We ran PBEsol on r2SCAN+rVV10 geometries on P in place of Hf at the 180° domain wall on (010) in polar orthorhombic (Pca21) Hf0.5Zr0.5O2 (with the tetragonal pattern reversed and the polar layers in register, which is locally Pbca, cations ordered in planes that alternate along c, charge +1, defect at (0, 0, 0) of the non-polar parent's cell, one defect per 53 Å² of wall, wall moving with oxygen crossing the cation plane) (remark: not checked against measurements) and found that its pristine-wall migration barrier for the same area of wall is 0.729 eV.

When Y_Ti at the 90° head-to-tail (101) DW in tetragonal PbTiO3 (q = -1, defect site (0.5, 0.5, 0.5) in the nonpolar parent cell, 89 Å² of wall per defect) is calculated with PBEsol on r2SCAN+rVV10 geometries (remark: not checked against measurements; a lower bound), the pristine-wall migration barrier for the same area of wall is 0.047 eV.

When Fe_Ti–V_O at the 180° (100) DW in t-BaTiO3 (a and b fixed to the SrTiO3 lattice, charge state +1, defect pair at (0.5, 0.5, 0.5) and (0.5, 0, 0.5) in the nonpolar parent cell, wall area 65 Å² per pair, wall kept planar during motion) is calculated with LDA on r2SCAN+rVV10 geometries (remark: not checked against measurements; sensitive to the k-mesh; may not be converged with the cell's length), the pristine-wall migration barrier for the same area of wall is 0.350 eV.

When Ce substituting for Hf at the 180° domain wall on (010) in ferroelectric orthorhombic (Pca2_1) Hf0.5Zr0.5O2 (tetragonal pattern preserved, polar layers aligned, layered cation ordering alternating along c, charge state 0, defect at (0, 0, 0) in the nonpolar parent cell, one defect per 53 Å² of wall area, wall motion with O remaining inside its cation tetrahedron) is calculated with r2SCAN on r2SCAN+rVV10 geometries (remark: not checked against measurements), the pristine-wall migration barrier for the same area of wall is 0.158 eV.

When Sc in place of Ti at the 180° domain wall on (100) in tetragonal BaTiO3 (with a and b clamped to SrTiO3, charge -1, defect at (0.5, 0.5, 0.5) of the non-polar parent's cell, one defect per 65 Å² of wall, wall moving held flat) is calculated with HSE06 on r2SCAN+rVV10 geometries (remark: not checked against measurements; may not be converged with the cell's length), the pristine-wall migration barrier for the same area of wall is 0.435 eV.

When Zn dopant on the Ga sublattice at the (21-30)-plane 180° domain wall in wurtzite GaN (kinked IDB*, kink spacing 2½ cells, migrating by kink motion, charge state -1, one defect per 87 Å² of wall) is calculated with LDA on r2SCAN+rVV10 geometries (remark: not checked against measurements), the pristine-wall migration barrier for the same area of wall is 1.146 eV.

When Mg in place of Ga at the 180° domain wall on (11-20) in wurtzite GaN (the armchair inversion boundary, charge -1, one defect per 114 Å² of wall, wall moving held flat) is calculated with PBEsol on r2SCAN+rVV10 geometries (remark: not checked against measurements), the pristine-wall migration barrier for the same area of wall is 2.176 eV.